r2SCAN run on Fe2La3Si4 (space group #12) finished: plasma energy = 1.82 eV, √⟨v_F²⟩ = 2.57 ×10⁵ m/s, electrical resistivity times electron MFP = 41.1 ×10⁻¹⁶ Ω m², ħω_p,min = 1.19 eV, max. plasma freq. = 2.55 eV, figure of merit ρλ along the optimal transport axis = 21.7 ×10⁻¹⁶ Ω m²
r2SCAN run on Pd4Hf3Sc (space group #6) finished: plasma energy = 2.96 eV, √⟨v_F²⟩ = 2.93 ×10⁵ m/s, electrical resistivity times electron MFP = 18.0 ×10⁻¹⁶ Ω m², ħω_p,min = 2.62 eV, max. plasma freq. = 3.17 eV, figure of merit ρλ along the optimal transport axis = 15.2 ×10⁻¹⁶ Ω m²
r2SCAN run on PtFe2W (space group #123) finished: plasma energy = 4.02 eV, √⟨v_F²⟩ = 3.61 ×10⁵ m/s, electrical resistivity times electron MFP = 11.7 ×10⁻¹⁶ Ω m², ħω_p,min = 4.00 eV, max. plasma freq. = 4.04 eV, figure of merit ρλ along the optimal transport axis = 11.6 ×10⁻¹⁶ Ω m²
r2SCAN run on AuSn2P (space group R-3m) finished: plasma energy = 7.17 eV, √⟨v_F²⟩ = 12.2 ×10⁵ m/s, electrical resistivity times electron MFP = 12.2 ×10⁻¹⁶ Ω m², ħω_p,min = 7.06 eV, max. plasma freq. = 7.38 eV, figure of merit ρλ along the optimal transport axis = 11.6 ×10⁻¹⁶ Ω m²
r2SCAN run on Cu4PdSr2Sb3 (space group #115) finished: plasma energy = 3.52 eV, √⟨v_F²⟩ = 6.47 ×10⁵ m/s, electrical resistivity times electron MFP = 27.5 ×10⁻¹⁶ Ω m², ħω_p,min = 1.85 eV, max. plasma freq. = 4.11 eV, figure of merit ρλ along the optimal transport axis = 21.1 ×10⁻¹⁶ Ω m²
r2SCAN run on TaV5Mo4 (space group P4/mmm) finished: plasma energy = 6.37 eV, √⟨v_F²⟩ = 4.89 ×10⁵ m/s, electrical resistivity times electron MFP = 6.56 ×10⁻¹⁶ Ω m², ħω_p,min = 5.08 eV, max. plasma freq. = 6.92 eV, figure of merit ρλ along the optimal transport axis = 5.56 ×10⁻¹⁶ Ω m²
r2SCAN run on Co2Gd2I (space group #187) finished: plasma energy = 2.21 eV, √⟨v_F²⟩ = 2.20 ×10⁵ m/s, electrical resistivity times electron MFP = 29.8 ×10⁻¹⁶ Ω m², ħω_p,min = 0.75 eV, max. plasma freq. = 2.65 eV, figure of merit ρλ along the optimal transport axis = 21.6 ×10⁻¹⁶ Ω m²
r2SCAN run on manganese monoantimonide (space group #51) finished: plasma energy = 2.54 eV, √⟨v_F²⟩ = 3.42 ×10⁵ m/s, electrical resistivity times electron MFP = 29.4 ×10⁻¹⁶ Ω m², ħω_p,min = 1.49 eV, max. plasma freq. = 3.65 eV, figure of merit ρλ along the optimal transport axis = 16.0 ×10⁻¹⁶ Ω m²
r2SCAN+rVV10 run on Y4La3Te8 (space group #12) finished: plasma energy = 3.52 eV, √⟨v_F²⟩ = 5.78 ×10⁵ m/s, electrical resistivity times electron MFP = 24.5 ×10⁻¹⁶ Ω m², ħω_p,min = 3.46 eV, max. plasma freq. = 3.59 eV, figure of merit ρλ along the optimal transport axis = 23.6 ×10⁻¹⁶ Ω m²
r2SCAN run on In3Pd2La2 (space group #12) finished: plasma energy = 3.55 eV, √⟨v_F²⟩ = 4.34 ×10⁵ m/s, electrical resistivity times electron MFP = 18.0 ×10⁻¹⁶ Ω m², ħω_p,min = 3.26 eV, max. plasma freq. = 4.01 eV, figure of merit ρλ along the optimal transport axis = 14.4 ×10⁻¹⁶ Ω m²
r2SCAN run on Sn4AuRh3La2 (space group #115) finished: plasma energy = 4.12 eV, √⟨v_F²⟩ = 4.78 ×10⁵ m/s, electrical resistivity times electron MFP = 14.5 ×10⁻¹⁶ Ω m², ħω_p,min = 2.87 eV, max. plasma freq. = 4.62 eV, figure of merit ρλ along the optimal transport axis = 11.6 ×10⁻¹⁶ Ω m²
r2SCAN run on Co2VPaH6 (space group #166) finished: plasma energy = 1.60 eV, √⟨v_F²⟩ = 1.96 ×10⁵ m/s, electrical resistivity times electron MFP = 40.7 ×10⁻¹⁶ Ω m², ħω_p,min = 1.25 eV, max. plasma freq. = 1.75 eV, figure of merit ρλ along the optimal transport axis = 34.8 ×10⁻¹⁶ Ω m²